DFT results

the gas-phase dissociative ionization e⁻ + WF5Cl → WF4Cl + F⁺ + 2 e⁻ by r2SCAN-D4//ωB97X-D3(BJ) (remark: not checked against measurements) → thermodynamic threshold (T = 0 K) 22.57 eV
gas-phase dissociative ionization e⁻ + Mg(NH2)(NEtMe) → Mg(NEtMe) + NH2⁺ + 2 e⁻ by ωB97M-V//ωB97X-D3(BJ) (remark: not checked against measurements) → thermodynamic threshold (T = 0 K) 14.80 eV
gas-phase DEA channel C₂F₅ + e⁻ → CF₃⁻ + CF₂, parent molecule: pentafluoroethyl radical by PBE0-D3(BJ)//ωB97X-D3(BJ) (remark: not checked against measurements) → thermodynamic threshold (T = 0 K) 1.08 eV
formation of the ZrF⁺/Cl⁻ ion pair in electron collisions with free ZrFCl molecules by ωB97M-V//ωB97X-D3(BJ) (remark: not checked against measurements) → thermodynamic threshold (T = 0 K) 8.29 eV
gas-phase dissociative electron attachment e⁻ + GaMe2(CF3) → GaMe2 + CF3⁻ by CCSD(T)//ωB97X-D3(BJ) (remark: not checked against measurements) → thermodynamic threshold (T = 0 K) 1.60 eV
the gas-phase dissociative electron attachment e⁻ + ScH2(NH2) → ScH2 + NH2⁻ by PBE0-D3(BJ)//ωB97X-D3(BJ) (remark: not checked against measurements) → thermodynamic threshold (T = 0 K) 3.72 eV
reaction BrCN(g) + e⁻ → CBr⁻(g) + N(g), parent molecule: cyanogen bromide by CCSD(T)//ωB97X-D3(BJ) (remark: not checked against measurements) → thermodynamic threshold (T = 0 K) 6.48 eV
the gas-phase dissociative electron attachment e⁻ + MgCl(OH) → Mg(OH) + Cl⁻ by B2GP-PLYP-D3(BJ)//ωB97X-D3(BJ) (remark: not checked against measurements) → thermodynamic threshold (T = 0 K) 1.21 eV
gas-phase dissociative electron attachment e⁻ + Zn(OH)(acac) → Zn(OH) + acac⁻, acac: acetylacetonato by B2GP-PLYP-D3(BJ)//ωB97X-D3(BJ) (remark: not checked against measurements) → thermodynamic threshold (T = 0 K) 1.40 eV
gas-phase dissociative ionization e⁻ + GeH2(NHMe2) → GeH(NHMe2) + H⁺ + 2 e⁻ by ωB97M-V//ωB97X-D3(BJ) (remark: not checked against measurements) → thermodynamic threshold (T = 0 K) 16.49 eV
gas-phase ion-pair formation e⁻ + Hf(NEtMe)3 → Hf(NEtMe)2⁺ (rearranged) + NEtMe⁻ + e⁻ by r2SCAN-D4//ωB97X-D3(BJ) (remark: not checked against measurements) → thermodynamic threshold (T = 0 K) 8.39 eV
the gas-phase ion-pair formation e⁻ + OCH2CF3 → CF3⁻ + HCHO⁺ + e⁻, parent molecule: 2,2,2-trifluoroethoxyl radical by CCSD(T)//ωB97X-D3(BJ) (remark: not checked against measurements) → thermodynamic threshold (T = 0 K) 9.86 eV
appearance of H⁺ from gaseous CoH₂Cl under electron impact (co-products: CoHCl + 2 e⁻) by B2GP-PLYP-D3(BJ)//ωB97X-D3(BJ) (remark: not checked against measurements; a ground state's spin is unsure; a species has a lower, rearranged form) → thermodynamic threshold (T = 0 K) 14.44 eV
formation of the MoCl₂Br₂⁺/Br⁻ ion pair in electron collisions with free MoCl₂Br₃ molecules by B2GP-PLYP-D3(BJ)//ωB97X-D3(BJ) (remark: not checked against measurements) → thermodynamic threshold (T = 0 K) 6.61 eV
gas-phase dissociative ionization e⁻ + SnCp2 → SnCp + Cp⁺ + 2 e⁻ by B2GP-PLYP-D3(BJ)//ωB97X-D3(BJ) (remark: not checked against measurements) → thermodynamic threshold (T = 0 K) 11.07 eV
gas-phase ion-pair formation e⁻ + Ta(NtBu)Br → Ta(NtBu)⁺ + Br⁻ + e⁻ by ωB97M-V//ωB97X-D3(BJ) (remark: not checked against measurements; a ground state's spin is unsure; spin-contaminated) → thermodynamic threshold (T = 0 K) 7.45 eV